Simulation summary

V6Ca10O25 (space group P-6)
functional: r²SCAN
NN V–O separation: 1.69 Å
NN Ca–O separation: 2.20 Å

Al4CdO7 (space group C2/c)
functional: r²SCAN
NN Al–O separation: 1.73 Å
NN Cd–O separation: 2.25 Å

ZnZr2N (space group Cmcm)
functional: r²SCAN
NN Zr–N separation: 2.23 Å
Zn–Zn nearest-neighbor distance: 2.59 Å

AlCdLa3S7 (space group P63)
functional: r²SCAN
NN Al–S separation: 2.23 Å
NN Cd–S separation: 2.66 Å
NN La–S separation: 2.87 Å

V4O7F5 (space group P1)
functional: r2SCAN+U
NN V–O separation: 1.60 Å
NN V–F separation: 1.86 Å

BiSr3As (space group Pmmn)
functional: r2SCAN+rVV10
NN Sr–As separation: 3.14 Å
NN Sr–Bi separation: 3.25 Å

α-Fe
functional: r²SCAN
Fe–Fe nearest-neighbor distance: 2.48 Å

laurionite-type PbOHBr
functional: r²SCAN
NN O–H separation: 0.97 Å
NN Pb–O separation: 2.39 Å
NN H–Br separation: 2.82 Å

ordered Sr0.5Ca0.5AgP (space group P-3m1)
functional: r²SCAN
NN Ag–P separation: 2.52 Å
NN Ca–Ag separation: 3.13 Å
NN Sr–P separation: 3.27 Å

LiSiBO4 (space group I-4)
functional: r²SCAN
NN B–O separation: 1.47 Å
NN Si–O separation: 1.63 Å
NN Li–O separation: 2.02 Å

SnNb3S6 (space group P63/mcm)
functional: r²SCAN
NN Nb–S separation: 2.48 Å
NN Sn–S separation: 2.84 Å

ThLa2S5 (space group Pnma)
functional: r²SCAN
NN Th–S separation: 2.75 Å
NN La–S separation: 2.94 Å

Sn2SiF8 (space group C2/m)
functional: r2SCAN+rVV10
NN Si–F separation: 1.68 Å
NN Sn–F separation: 2.09 Å

Ga2Se2S (space group Cc)
functional: r²SCAN
NN Ga–S separation: 2.21 Å
NN Ga–Se separation: 2.44 Å

C15 CaIr2 (space group Fd-3m)
functional: r²SCAN
Ir–Ir nearest-neighbor distance: 2.66 Å
NN Ca–Ir separation: 3.12 Å

AgLaOSe (space group P4/nmm)
functional: r²SCAN
NN La–O separation: 2.39 Å
NN Ag–Se separation: 2.77 Å

AgZr2P3O12 (space group R-3c)
functional: r²SCAN
NN P–O separation: 1.53 Å
NN Zr–O separation: 2.05 Å
NN Ag–O separation: 2.58 Å

TiNa2I6 (space group P21/c)
functional: r2SCAN+rVV10
NN Ti–I separation: 2.76 Å
NN Na–I separation: 3.18 Å

Ta2FeF12 (space group P-1)
functional: r2SCAN+U+rVV10
NN Ta–F separation: 1.84 Å
NN Fe–F separation: 2.01 Å

Zn2CuSr2P3 (space group P63/mmc)
functional: r²SCAN
NN Cu–P separation: 2.36 Å
NN Zn–P separation: 2.46 Å
NN Sr–P separation: 3.07 Å

NiCu2O4 (space group C2/c)
functional: r2SCAN+U
NN Cu–O separation: 1.81 Å
NN Ni–O separation: 2.08 Å

HgZn3S4 (space group Pmn21)
functional: r²SCAN
NN Zn–S separation: 2.33 Å
NN Hg–S separation: 2.55 Å

TiRbBr3 (space group P-1)
functional: r2SCAN+U+rVV10
NN Ti–Br separation: 2.68 Å
NN Rb–Br separation: 3.50 Å

CsNa2Be6(BO3)5 (space group C2)
functional: r²SCAN
NN B–O separation: 1.36 Å
NN Be–O separation: 1.53 Å
NN Na–O separation: 2.36 Å
NN Cs–O separation: 3.21 Å